* Hg3 Xe1 (P63/mmc, No. 194): HSE06+D3 volume 39.2 Å³/atom
* gamma′-Fe4C: DFT (r2SCAN) largest atomic moment 3.20 μB, magnetisation 2.25 T, size of the spin polarisation at Fermi level 66 %
* ordered TiSn0.5Ge0.5O3 (R3, No. 146): r2SCAN+rVV10 volume 14.4 Å³/atom
* Ca2FePdO4 (I4/mmm): DFT (r2SCAN) net moment 0.00 μB/atom
* Ba1 Mn1 O2 (Cmcm, No. 63): DFT (r2SCAN) volume 15.7 Å³/atom
* vacancy-ordered double perovskite rubidium hexachlorozirconate: DFT (r2SCAN) energy of formation -2.28 eV/atom
* Cu1 K1 Te1 (P63/mmc, No. 194): HSEsol computed least direct gap 1.63 eV, density 4.54 g/cm³
* Co7Zn (Im-3m): DFT (r2SCAN) energy of formation 0.01 eV/atom
* K3AuS2 (Ibam): hybrid DFT (HSE06) computed least direct gap 3.36 eV
* Cl4 Li4 Mn1 O1 (P3m1, No. 156): DFT (r2SCAN) computed band gap 1.60 eV
* thallic fluoride (R-3c, No. 167): hybrid DFT (HSE06) computed least direct gap 3.59 eV
* Li7O2N (Immm): DFT-PBE volume 8.3 Å³/atom
* Al2 Np1 Rh2 (I4/mmm, No. 139): DFT-PBE energy of formation -0.52 eV/atom
* Y2Mn2Co15 (P63/mmc): DFT (r2SCAN) volume 12.8 Å³/atom
* Cu3 K1 S3 (Fmmm, No. 69): r2SCAN+rVV10 net moment 0.00 μB/atom
* N1 P1 Ta2 V1 (Cmcm, No. 63): DFT (r2SCAN) computed band gap 0.00 eV
* caesium manganese chloride (P63/mmc, No. 194): r2SCAN+U+rVV10 net moment 0.00 μB/atom
* Ag1 Lu2 Nb1 O6 (Pnnm, No. 58): DFT (r2SCAN) energy of formation -2.98 eV/atom
* Be2 Pd2 Ru1 (I4/mmm, No. 139): DFT (r2SCAN) energy of formation -0.32 eV/atom
* B3 Mn1 Tc2 (Pnma, No. 62): DFT (r2SCAN) energy of formation -0.41 eV/atom
* Ni2 Sc5 Si1 (I4/mcm, No. 140), no spin: DFT-PBE density 4.10 g/cm³, cohesive energy 4.83 eV/atom, states at Fermi level 1.03 per eV per atom
* Cu1 Na1 Pd2 Zn2 (Cmmm, No. 65): DFT (r2SCAN) net moment 0.00 μB/atom
* Co1 Cs1 K1 O3 (P21/m, No. 11): r2SCAN+U density 3.85 g/cm³, energy above competing phases 25 meV/atom
* I1 Na1 O6 Ra2 (R-3m, No. 166): DFT (r2SCAN) net moment 0.00 μB/atom
* Be1 Ge1 O4 Sr1 (Cc, No. 9): G0W0@r2SCAN least direct gap by G0W0 from r2SCAN 7.26 eV, excess of the least direct gap over the band gap by G0W0 from r2SCAN 0.13 eV
* copper germanium telluride (Imm2, No. 44): hybrid DFT (HSE06) net moment 0.00 μB/atom
* B1 Be5 Ni1 (P4/mmm, No. 123): DFT (r2SCAN) shear modulus 132 GPa, Young's modulus 309 GPa
* Co2Ni3Zn5 (P4mm): DFT (r2SCAN) (remark: the magnetic order is undecided) net moment 0.00 μB/atom
* Li2CrAs2 (I-42d): DFT-PBE energy of formation -0.33 eV/atom
* B1 Fe1 Mn1 O4 (Pnma, No. 62): DFT (r2SCAN) net moment 0.00 μB/atom
* zinc imide (C2, No. 5): a learned potential, on a structure that the potential relaxed and DFT didn't volume by a learned potential, on a structure that it relaxed and DFT didn't 9.02 Å³ per atom, formation energy by a learned potential, on a structure that it relaxed and DFT didn't -0.145 eV per atom, energy above rivals by a learned potential, on a structure that it relaxed and DFT didn't 4 meV per atom
* Li5 Mn4 O10 (P1, No. 1): r2SCAN+U (remark: the magnetic order is undecided) largest atomic moment 3.29 μB, magnetisation 0.91 T, lead of parallel spins over the best other order 0.0 meV per magnetic atom